Computed values

Cl_O in amorphous Ga-Zn oxide (Ga:Zn = 1:1), E_F at the CBM, chemical potentials referenced to ½Cl2 and ½O2 by DD-PBE0 (remark: a learned potential made the glass; not checked against measurements) -> standard deviation of the defect formation energy across sites (q = +1) 0.33 eV
Cl on O's site in amorphous In-Zn oxide (In:Zn = 1:5), Fermi level at the conduction band minimum, against ½Cl2 and ½O2 by DD-PBE0 (remark: a learned potential made the glass; not checked against measurements; some sites trap no further electrons) -> standard deviation of the defect formation energy across sites (q = +1) 0.34 eV
F_i defect in amorphous Ga-Zn oxide, cation ratio Ga:Zn = 1:2, E_F at the CBM, referenced to ½F2 by HSE06 (relaxed in HSE06) (remark: a learned potential made the glass; not checked against measurements) -> standard deviation of the defect formation energy across sites (q = -1) 0.28 eV
V_O defect in amorphous SnO2, E_F at the CBM, referenced to ½O2 by HSE06 (relaxed in HSE06) (remark: a learned potential made the glass; not checked against measurements) -> standard deviation of the defect formation energy across sites (q = +2) 0.56 eV
interstitial hydrogen in amorphous indium magnesium zinc oxide (In:Mg:Zn = 3:1:2), E_F at the CBM, referenced to ½H2 by r²SCAN (remark: a learned potential made the glass; not checked against measurements) -> standard deviation of the defect formation energy across sites (q = +1) 0.23 eV, RMS deviation of the formation energy from its site average (q = -1, q = -1 limited to hydride configurations) 0.33 eV